DFT results

compound & space group & system & functional & result \\
\hline
Ga$_{2}$Nb$_{3}$ & P4/mbm, tetragonal & - & HSE06 hybrid DFT & lowest optical phonon frequency at Γ (imaginary shown as negative) 106.1 cm-1 \\
SrRhF6 & R-3 & - & r2SCAN meta-GGA & magnetization M 0.12 μ_B/atom \\
SnO$_{2}$ & Ibam, orthorhombic & at 6 GPa & rVV10 & lowest optical phonon frequency at Γ (imaginary shown as negative) 88.42 cm-1 \\
Lu$_{4}$PbBaO$_{8}$ & Amm2, orthorhombic & biaxially strained by -1.5% in the (001) plane & MS0 & calculated band-gap energy 3.03 eV \\